an N dangling bond (backed by three Ga) near the interface of Al2O3 on GaN(0001), 1.0 Å into the GaN from interface 2, the N face, (000-1), of GaN against Al2O3, total charge +1, reaction: among the atoms of N-H + H on an anion, a step that breaks N-H, O-H, Al-O, Al-O and Al-O and forms N-H, O-Al and O-H
functional: HSE06
remark: one path at one site in one model; a more direct path may be much lower; more than one step, with one saddle converged; not checked against measurements
energy of the transition state relative to the neutral dangling bond alone, H2 in the gas and a hole at the valence edge of GaN: -2.65 eV

a Ga dangling bond (backed by three N) near the interface of Al2SiO5 on GaN(0001), 0.9 Å into the GaN from interface 1, the Ga face, (0001), of GaN against Al2SiO5, total charge +1, reaction: Ga-H + H on an anion → bare Ga + H2
functional: HSE06
remark: one path at one site in one model; not checked against measurements
energy of the transition state relative to the neutral dangling bond alone, H2 in the gas and a hole at the valence edge of GaN: -2.22 eV
energy of the final state relative to the neutral dangling bond alone, H2 in the gas and a hole at the valence edge of GaN: -2.40 eV